DFT results

| formula | symmetry | system | method | remark | result |
|---|---|---|---|---|---|
| Li<sub>2</sub>AgSn | F-43m | - | HSE06 | not checked against measurements | Sharvin conductance per unit area through the (001) plane 0.612 ×10¹⁵ S/m²; Sharvin conductance per unit area through the (110) plane 0.611 ×10¹⁵ S/m²; Sharvin conductance per unit area through the (111) plane 0.626 ×10¹⁵ S/m²; mean ballistic G/A, averaged over all planes 0.617 ×10¹⁵ S/m² |
| rutile (titanium(IV) oxide) | - | Nb<sub>Ti</sub>, under the most favourable growth conditions for the dopant, Δμ_Nb = -1.17 eV and Δμ_Ti = -2.73 eV relative to the elemental phases | r2SCAN with HSE06 band edges | not checked against measurements | defect formation energy ΔH<sub>D</sub>,q (q = +1, E<sub>F</sub> = E<sub>V</sub>) -3.04 eV; formation energy ΔE<sub>f</sub> with the Fermi level at the center of the bandgap -1.35 eV |